Within PBEsol+SOC, RuTaAs in F-43m, no. 216 is found to have a conduction-band effective mass of 0.24 m0.
Within DFT (PBEsol), Ni4PdCo in P3m1, no. 156 (-1.2% [11-20] uniaxial strain) is found to have a net spin moment of 0.75 μB per atom.
Within hybrid DFT (HSE06), NbTa2SiC4 in P3m1, no. 156 is found to have a B0 of 220 GPa.
Al2HfSi in Cmcm, no. 63 was studied in SCAN, where its average volume per atom equals 16.2 Å^3/atom.
Within WC, PbGeSn2S3Se in Pm, no. 6 (remark: doubtful: it includes the strain energy of another functional's geometry) is found to have an alloy formation enthalpy from the Pm parent compounds Pb2Sn2S3Se and Ge2Sn2S3Se of 16.97 meV/atom.
Within SCAN+rVV10, Re2NiO8 in P-3m1, no. 164 is found to have a net spin moment of 0.18 μB per atom.
ZnSr2 in I4/mcm, no. 140 was studied in PET-MAD-S 1.6 (machine-learned potential), where its formation enthalpy equals -0.09 eV/atom.
Within MACE-MPA-0 (machine-learned potential), Lu4CNO2 in I4/mmm, no. 139 is found to have a B0 of 153 GPa.
ordered Mg0.8Hg0.2S in R3m, no. 160 was studied in DFT (PBEsol), where its average volume per atom equals 23.1 Å^3/atom.
TaNaCs2TeSe3 in Cm, no. 8 was studied in DFT (r2SCAN), where its orientationally averaged effective hole mass (harmonic average) equals 1.110 m0, its highest Γ-point phonon frequency of the simulation cell equals 277.5 1/cm and its alloy formation enthalpy from the I-42m parent compounds Cs2NaTaSe4 and Cs2NaTaTe4 equals -1.068 meV/atom.
BiFePbSrO6 in F-43m, no. 216 (cell parameters taken from SrPbFeNbO6) was studied in SCAN, where its net spin moment equals 0.49 μB per atom.
AlPtTa in F-43m, no. 216 was studied in DFT (PBEsol), where its average volume per atom equals 18.1 Å^3/atom.
Within DFT (r2SCAN), Sr2GeO4 in Ama2, no. 40 (remark: without LO-TO splitting) is found to have an ω_max(Γ) of 748 1/cm.
PtNbGe in P2_1/m, no. 11 was studied in DFT (PBEsol), where its formation enthalpy equals -0.48 eV/atom.
Pb2Pt3Ti3Si in P3m1, no. 156 was studied in DFT (PBEsol), where its formation enthalpy equals -0.64 eV/atom.
Ga5AlPBi5 in P3m1 was studied in DFT (PBEsol), where its C44 equals 18.16 GPa, its polycrystalline Poisson's ratio ν (Hill average) equals 0.302, its longitudinal wave velocity of the polycrystalline aggregate equals 3.273 km s⁻¹, its transverse wave speed cT in a polycrystalline solid equals 1.743 km s⁻¹ and its Debye temperature from elastic constants equals 187.2 K.